Simulation summary

1. GaP in F4̄3m, #216, in the InP lattice: r2SCAN calculated VBM–CBM gap 0.36 eV [lab value: unstrained GaP (zincblende, F-43m): band gap = 2.25 eV (indirect)]
2. YInF₆ in P4/mmm, #123: PBEsol elastic stiffness constant C33 216.8 GPa, elastic stiffness constant C44 11.01 GPa, Poisson's ratio ν_H in the Hill approximation 0.329
3. In₃Ga₃As₅Sb in Pm, #6: PBE shortest bond length from Ga to its first coordination sphere 2.502 Å, longest center-to-vertex distance in the Ga coordination polyhedron 2.638 Å
4. Co₃SeSn₂S in R3m, #160: PBEsol V/N 15.5 Å³ per atom
5. AlVO₄ in Cmmm, #65: MACE-MPA-0+D3(BJ) (machine-learned potential) V/N 9.5 Å³ per atom
6. PI₃ in R3̄, #148: PBE+D3(BJ) V/N 36.1 Å³ per atom
7. L10 TiGa in P4/mmm, +2.4% uniaxial strain along [001], other dimensions held: PBEsol density of states within about 0.2 eV of the Fermi energy 0.723 states/eV per atom, average band velocity magnitude at E_F 4.137 10⁵ m/s, E_strain 4.972 meV per atom, stress along the uniaxial loading direction (positive for tension) 4.569 GPa
8. In in Pm-3m: PW91 (remark: doubtful) average band velocity magnitude at E_F 12.86 10⁵ m/s
9. L12 PtNi₃: r2SCAN density of states within about 0.2 eV of the Fermi energy 1.190 states/eV per atom, average band velocity magnitude at E_F 3.065 10⁵ m/s, spin polarization P close to the Fermi level -74.84 %, maximum site-projected spin moment 0.914 μ_B
10. MoCu in P4/nmm, #129: LDA (VWN) density of states within about 0.2 eV of the Fermi energy 0.611 states/eV per atom, average band velocity magnitude at E_F 4.156 10⁵ m/s
11. cubic CuRh₂O₄, uniaxial [110] strain of +1.5%, laterally clamped: AM05 net magnetization 0.08 Bohr magnetons per atom
12. VTe2, sheet: LDA (remark: doubtful) net magnetization 0.00 Bohr magnetons per atom
13. TiTaC₂ in P4/mmm, #123, in the VTaC₂ lattice: MACE-MPA-0 (machine-learned potential) (remark: without LO-TO splitting) top zone-centre optical mode 635 1/cm
14. CoPd₃Si₄ in Pm, #6, under biaxial strain of +2.4% in the (001) plane: PBEsol longest center-to-vertex distance in the Si coordination polyhedron 2.950 Å, out-of-plane strain ε_⊥ for the (001) orientation -2.337 %
15. MnFe₂Ni₉ in P3̄m1, #164: PBEsol density of states within about 0.4 eV of the Fermi energy 0.845 states/eV per atom, spin polarization P close to the Fermi level -34.23 %, maximum site-projected spin moment 3.168 μ_B
16. CsCuI3 in P63/mmc: PET-OMat-S (machine-learned potential) (remark: without LO-TO splitting) top zone-centre optical mode 118 1/cm